First-principles data

Formula, Space group, Case, Functional, Result
TaHfTeSSe₂, Pm, biaxially strained by +2.4% in the (001) plane, r2SCAN+rVV10, longest Ta–neighbour distance in the first coordination sphere 2.809 Å; lattice strain Δd/d0 of the (001) planes -1.289 %
W₈Ta₂Hf, C2/m, +0.75% uniaxial deformation along [001], r²SCAN, longest Ta–neighbour distance in the first coordination sphere 3.258 Å; ⟨ε⊥⟩ -0.231 %
LaTaN2O, Fmmm, +0.75% biaxial strain in the (001) plane, HSE06, longest Ta–neighbour distance in the first coordination sphere 2.070 Å; lattice strain Δd/d0 of the (001) planes -0.416 %
anosovite-type tritantalum pentanitride, -, -, r²SCAN, longest Ta–neighbour distance in the first coordination sphere 2.265 Å